Within r2SCAN+rVV10//rev-vdW-DF2, HCHO(ads) → CH<sub>2</sub>(ads) + O(ads) on Ru(0001) at a CH<sub>2</sub>CHCHCH<sub>2</sub> precoverage of 2.0 nm⁻² (1.02 nm² cell) (remark: not checked against measurements) is found to have a reaction energy (each species adsorbed separately) of -0.99 eV.

Within HSE06 on r2SCAN geometries, a Ga atom (bonded to 4 O; 3.71 Å from the defect) at interstitial H (charge -1; as H on metal; nearest metals Ga at 1.6 Å, Zn at 1.8 Å, Ga at 2.9 Å, Ga at 3.2 Å and Zn at 3.2 Å) in amorphous gallium-zinc oxide (2:1 Ga:Zn) (remark: such values missed their lab check; a learned potential made the glass; usually not the lowest form at this charge) is found to have a quadrupole coupling C_Q of ⁷¹Ga of 11.7 MHz.

the reaction CH3CHCH2* → CH2CHCH2* + H* on Rh(100) was studied in rev-vdW-DF2, where its C-H distance in the transition state (breaking bond) equals 1.38 Å, its magnitude of the transition state's imaginary frequency (rigid slab) equals 530 cm-1, its net Bader charge on the adsorbate in the transition state equals -0.03 e and its zero-point correction to the forward barrier equals -0.10 eV.

Within LAK on r2SCAN geometries, an O atom (bonded to 2 In and 2 Zn; 3.17 Å from the defect) at interstitial H (charge +1; as a hydroxyl; nearest metals In at 2.4 Å, Zn at 2.5 Å, Zn at 2.6 Å, In at 2.6 Å and In at 2.6 Å) in amorphous In-Ga-Zn-O (In:Ga:Zn = 3:1:1) (remark: such values missed their lab check; a learned potential made the glass) is found to have a quadrupole coupling C_Q of ¹⁷O of 2.90 MHz.

Within LAK on r2SCAN geometries, a Zn atom (bonded to 4 O; 2.62 Å from the defect) at interstitial H (charge +1; as a hydroxyl; nearest metals Zn at 2.5 Å, In at 2.6 Å, Zn at 2.6 Å, Zn at 2.6 Å and In at 3.0 Å) in amorphous In-Zn oxide (In:Zn = 1:2) (remark: such values missed their lab check; a learned potential made the glass; includes a lasting rearrangement of the glass) is found to have a quadrupole coupling C_Q of ⁶⁷Zn of 19.9 MHz.

An O atom (neighbours Ga at 1.85 Å (which has 4 O), Zn at 1.88 Å (4 O), Ga at 1.92 Å (4 O)) in amorphous In-Ga-Zn-O (In:Ga:Zn = 1:3:2) (defect-free, quenched sample 8) was studied in r2SCAN ΔSCF (remark: not checked against measurements; a learned potential made the glass), where its core-level O 1s binding-energy shift (relative to its element's mean in the defect-free film) equals 0.34 eV.

Within r2SCAN ΔSCF on r2SCAN+rVV10 geometries, a surface O atom (bonded to 2 Al, and to Si of the adsorbate; accepting an H bond from O; 0.1 Å above the adsorbate-free surface's top heavy atom; one of 2 alike) beside the adsorbed product of the step O-H* + O-Si(OEt)3* → (O)2Si(OEt)2* + EtOH (earlier: Si(OEt)4 binds at O-H and loses OEt as EtOH) on hydroxylated α-Al<sub>2</sub>O<sub>3</sub>(0001) slab carrying 15.3 bridging OH groups per square nanometer of surface (coverage 0.73 per nm²) (remark: its lab check passed, but had no case like this; the product may have lower forms) is found to have a core-level O 1s binding energy (from the vacuum level of the adsorbate-free surface, calibrated to one measured line) of 535.26 eV, a core-level O 1s binding-energy shift (relative to the substrate's own line) of 1.02 eV, an initial-state part of the O 1s shift (relative to the substrate's own line) of 0.67 eV and a final-state (screening) part of the O 1s shift (relative to the substrate's own line) of 0.35 eV.

Within LC-ωPBE-D3(BJ)/SMD//B3LYP-D4 with no outer waters and a literature proton hydration energy, the aqueous equilibrium [Ca(C2H4NO2)(H2O)5]⁺ + H2O ⇌ [Ca(C2H4NO2)(OH)(H2O)5] + H⁺ (ligand, in any protonation state: glycinate) (remark: the same calculation in ωB97M-V/SMD missed its lab check; the method's mean absolute error on like measurements is 4.1 log units) is found to have a pKa at 25 °C of 19.2.

The etch step (*O)2SiF2 + CHF3(g) → (*O)SiF3 + *OCHF2 (CHF3 breaking the Si-O back bond; once the site has reacted with 1 HF) on amorphous SiO<sub>2</sub> with an areal fluorine density of 4.1 atoms/nm² (at the Si that starts bonded to F at 1.56, F at 1.57, O at 1.60 and O at 1.60 Å, whose 1.60 Å bond breaks, 1.45 nm² cell) was studied in transition-state theory on HSE06-D3(BJ)//r2SCAN+rVV10 (remark: r2SCAN+rVV10 missed its lab check on barriers; one patch of a glass that a learned potential made; one site of one small amorphous model; the surface is metastable, as it has a lower form), where its log10 of the rate of crossing the barrier in s⁻¹ (from the gas at 1 Torr, per free site, 25 °C) equals -41.0, its log10 of the rate of crossing the barrier in s⁻¹ (from the gas at 1 Torr, per free site, 250 °C) equals -22.9, its log10 of the rate of crossing the barrier in s⁻¹ (from the gas at 1 Torr, per free site, 600 °C) equals -12.9, its log10 of the rate constant of crossing the barrier in s⁻¹ (from the adsorbed state, 25 °C) equals -33.7, its log10 of the rate constant of crossing the barrier in s⁻¹ (from the adsorbed state, 250 °C) equals -14.1 and its log10 of the rate constant of crossing the barrier in s⁻¹ (from the adsorbed state, 600 °C) equals -3.6.

Within r2SCAN+rVV10//rev-vdW-DF2, the reaction CO2* → CO* + O* on Ir(111) precovered with 7.8 CO per nm² (1.03 nm² cell) (remark: the same calculation in rev-vdW-DF2 missed its lab check on clean surfaces' barriers; the layer rearranges into a higher form than its reference, and a lower one may exist) is found to have an activation barrier from the adsorbed reactant of 0.86 eV, a reverse activation barrier from the separately adsorbed products of 1.09 eV, an energy of the transition state relative to the gas-phase reactant of 0.61 eV and an energy of the transition state less that on the clean surface, both relative to the gas of 0.45 eV.

A neutral N atom on Si's site in clean Si(001)-2×1, with its top two layers of Ge (2.36 nm² cell) was studied in rev-vdW-DF2//r2SCAN+rVV10 (remark: r2SCAN+rVV10 missed its lab check; includes a rearrangement of the surface; the dopant has lost some of that site's bonds), where its segregation energy from the ninth atomic layer to the third atomic layer (between the dimer rows) (negative if favourable) equals -0.12 eV.

A Pt<sub>i</sub> center in Nb<sub>2</sub>N [P-31m, #162] was studied in DFT-r2SCAN (remark: not checked against measurements; a lower, disordered structure isn't counted), where its solution energy (against bulk Pt) equals 5.50 eV.

An H atom (neighbours Ga at 1.69 Å (which has 4 O), In at 1.91 Å (3 O); nearest O at 2.60 and 2.64 Å) at an O vacancy holding one H (charge 0; as H on metal; the missing O was bonded to 2 In and 1 Zn; nearest metals Zn at 1.9 Å, In at 1.9 Å, In at 2.9 Å, In at 2.9 Å and Ga at 3.2 Å) in amorphous In-Ga-Zn-O (In:Ga:Zn = 4:2:3) was studied in DFT-r2SCAN (remark: not checked against measurements; a learned potential made the glass; this form is never the stable one in HSE06), where its isotropic ¹H hyperfine coupling equals 153 MHz, its principal ¹H hyperfine value (smallest in size) equals 147 MHz, its principal ¹H hyperfine value (middle in size) equals 149 MHz and its principal ¹H hyperfine value (largest in size) equals 162 MHz.

An Ag<sub>i</sub> center in α-As<sub>2</sub>Te<sub>3</sub> was studied in r2SCAN+rVV10, where its distance from the Ag atom to its nearest neighbour, As (charge +1) equals 2.65 Å.

Within r2SCAN on HSE06 geometries, a Zn<sub>Si</sub> center in zinc-blende SiGe [F-43m, #216] (an ordered alloy, charge 0, spin 1, about C3v symmetry, nucleus: Ge with 3 Si at 2.37 to 2.40 Å and 1 Zn at 2.46 Å, with the most spin, mean of 3 alike) (remark: probably depends on the cell's size) is found to have a net spin on the atom (in its Voronoi cell) of 0.132 electrons.

Within DFT-PBEsol, Ni substituting for Al at the Σ5 (310)[001] symmetric tilt grain boundary in CsCl-type RhAl (one solute atom per 0.84 nm²) (remark: not checked against measurements) is found to have a segregation energy from a substitutional site in bulk RhAl (negative if bound) (most stable site) of -0.35 eV.

gaseous TeF2 (name: tellurium difluoride) was studied in binary-encounter-Bethe (BEB) theory on G0W0 levels//ωB97X-D3(BJ) (remark: not checked against measurements), where its electron energy at the peak of the ionization cross section equals 84 eV.

Within DFT-HSE06, a Cr<sub>i</sub> center in rock-salt PbS (remark: a lower state may be missing; this method missed its lab check on levels) is found to have a zero phonon line (electron capture at charge +2) of 0.42 eV, a relaxation energy (electron capture at charge +2) of 0.42 eV, a mean phonon energy (electron capture at charge +2) of 21 meV, a lower bound on the Huang Rhys factor (electron capture at charge +2) of 20.0 and a classical barrier to nonradiative capture (electron capture at charge +2) of 0.00 eV.

The Ge<sub>Si</sub>–P<sub>Si</sub> complex in β-Si<sub>3</sub>N<sub>4</sub> (in its lowest form at each charge) was studied in DFT-r2SCAN (remark: not checked against measurements), where its lowest principal value of the elastic dipole (positive if it expands the crystal) (charge -1, Fermi level at the valence band top) equals 1.2 eV, its middle principal value of the elastic dipole (positive if it expands the crystal) (charge -1, Fermi level at the valence band top) equals 10.0 eV and its highest principal value of the elastic dipole (positive if it expands the crystal) (charge -1, Fermi level at the valence band top) equals 17.2 eV.

Within HSE06 on r2SCAN geometries, a Zn atom (bonded to 4 O; 2.78 Å from the defect) at an O vacancy (charge +2; the missing O was bonded to 1 In and 2 Zn; nearest metals In at 2.2 Å, Zn at 2.7 Å, Zn at 2.8 Å, Zn at 2.8 Å and Zn at 3.0 Å) in amorphous In-Ga-Zn-O (In:Ga:Zn = 5:1:6) (remark: such values missed their lab check; a learned potential made the glass; includes a lasting rearrangement of the glass) is found to have a quadrupole coupling C_Q of ⁶⁷Zn of -45.4 MHz.

Within DFT-r2SCAN, an extra Nb atom in amorphous TaC (relaxed from the largest voids, mean over sites) (remark: not checked against measurements; a learned potential made the glass; an estimate, as the glass settled further at some sites; the glass settled further at some sites) is found to have a solution energy (against bulk Nb) of -1.36 eV.

Within r2SCAN+rVV10, a lone Zr ad-atom on W(110) is found to have a distance to the nearest W atom (at its lowest site) of 2.67 Å, a height above the clean surface's outermost atom (at its lowest site) of 2.12 Å, a Bader charge (at its lowest site) of 0.89 e and a magnitude of its Hirshfeld spin moment (at its lowest site) of 0.70 μB.

A Zn atom (bonded to 4 O at 1.95 to 2.07 Å) in amorphous In-Ga-Zn oxide (In:Ga:Zn = 2:1:2) (defect-free, quenched sample 6) was studied in HSE06 on r2SCAN geometries (remark: such values missed their lab check; a learned potential made the glass), where its quadrupole coupling C_Q of ⁶⁷Zn equals 13.8 MHz.

Within DFT-r2SCAN, an In vacancy near the interface of pseudomorphic In0.5Ga0.5As on InP(001) (2.2 Å into the In0.5Ga0.5As from interface 1, at a site bonded to 4 As, Fermi level at the VBM of In0.5Ga0.5As, against tetragonal In) (remark: one site in one model; a nearby site is lower; a lower state of another sort isn't counted; not checked against measurements) is found to have a formation energy (charge -3) of 4.11 eV.

Within transition-state theory with Eckart tunneling on r2SCAN-D4//ωB97X-D3(BJ), gas-phase ligand exchange between SiH<sub>2</sub>I<sub>2</sub> and SiF<sub>4</sub> to form SiHFI<sub>2</sub> and SiHF<sub>3</sub> (remark: not checked against measurements) is found to have a log10 of the rate constant in cm³ molecule⁻¹ s⁻¹ (100 °C, high-pressure limit) of -37.4, a log10 of the rate constant in cm³ molecule⁻¹ s⁻¹ (200 °C, high-pressure limit) of -32.6, a log10 of the rate constant in cm³ molecule⁻¹ s⁻¹ (300 °C, high-pressure limit) of -29.4 and a log10 of the rate constant in cm³ molecule⁻¹ s⁻¹ (400 °C, high-pressure limit) of -27.1.

An O atom (bonded to 2 In and 2 Ga; 3.96 Å from the defect) at an O vacancy holding one H (charge -1; as H on metal; the missing O was bonded to 1 In and 2 Ga; nearest metals Ga at 1.6 Å, In at 1.7 Å, Ga at 2.1 Å, Ga at 3.2 Å and Ga at 3.8 Å) in amorphous indium-gallium oxide (1:2 In:Ga) was studied in LAK on r2SCAN geometries (remark: such values missed their lab check; a learned potential made the glass; metals trap two of the electrons, and in HSE06 such forms are almost never as stable as charge +1), where its quadrupole coupling C_Q of ¹⁷O equals -3.76 MHz.

Within DFT-r2SCAN, the Be<sub>Al</sub>–C<sub>N</sub> complex in wurtzite AlN [P6<sub>3</sub>mc, #186] (charge +4, C1 symmetry, local vibrational mode: the 3rd highest of 3) (remark: less sure, as it changed much in a smaller cell) is found to have a share of the mode's kinetic energy (on the defect's Be) of 0.46, a share of the mode's kinetic energy (on an N 1.60 Å from the defect's Be) of 0.17, a share of the mode's kinetic energy (on an N 1.43 Å from the defect's C) of 0.10, a share of the mode's kinetic energy (on the defect's C) of 0.07, a share of the mode's kinetic energy (on an N 1.65 Å from the defect's Be) of 0.06 and an angle of the motion from the c axis (for the defect's Be) of 24 degrees.

Within r2SCAN ΔSCF on HSE06 geometries, a P atom (bonded to 4 In at 2.60 to 2.69 Å; 2.6 Å from the defect's centre; 1.6 Å into the InP from the interface) at an In dangling bond (backed by two P and one O) (charge +1; 0.6 Å into the InP from the interface) in a stack of In-terminated InP(001)/Al<sub>2</sub>O<sub>3</sub> heterostructure (remark: atoms' shifts narrowly missed their lab check; one small model of the interface; the defect has rebonded away from its first site) is found to have a core-level P 2p binding-energy shift (relative to the mean line inside the InP without the defect) of 0.58 eV.

Within LAK on r2SCAN geometries, an O atom (bonded to 1 In and 3 Zn; 3.66 Å from the defect) at interstitial H (charge -1; as a hydroxyl; nearest metals Zn at 2.3 Å, Zn at 2.5 Å, Zn at 2.5 Å, Zn at 2.5 Å and In at 2.8 Å) in amorphous indium-zinc oxide (1:5 In:Zn) (remark: such values missed their lab check; a learned potential made the glass; it may ionize in a larger cell; metals trap two of the electrons, and in HSE06 such forms are almost never as stable as charge +1; includes a lasting rearrangement of the glass) is found to have a quadrupole coupling C_Q of ¹⁷O of -2.41 MHz.

interstitial-type O defect near the boundary of non-crystalline HfO<sub>2</sub> on non-crystalline Al<sub>2</sub>O<sub>3</sub> (1.9 Å into the amorphous Al2O3 from interface 1, bonded to 1 Al + 2 Hf at charge +2, bonded to 2 Al + 1 Hf at charge -2) was studied in DFT-r2SCAN (remark: one site in one model; the defect moves or rebonds away from this site; its depth differs with its charge; the same calculation in HSE06 missed its lab check), where its effective correlation energy U (charge 0) equals 2.47 eV.

Within r2SCAN+rVV10, WF<sub>6</sub> adsorbed on the bare a-HfO<sub>2</sub> surface (a = amorphous) (coverage 0.84 per nm², reacted: split into WF5 (on Hf and O) and F (on Hf), 1 W-F bond opened) (remark: not checked against measurements; one small patch, and a learned potential made the glass; other products may be lower) is found to have a reactive adsorption energy from the gas (negative if exothermic) of -3.46 eV.

Cr on La's site in hexagonal La2O3 [P-3m1] (net spin 4 μB at charge -1 and 5 μB at charge -2, in a metastable form at charge -1) was studied in DFT-HSE06 (remark: one charge is never the lowest (negative U); the spin is unsure), where its transition level above valence band (-1/-2) equals 4.28 eV and its transition level below conduction band (-1/-2) equals 0.96 eV.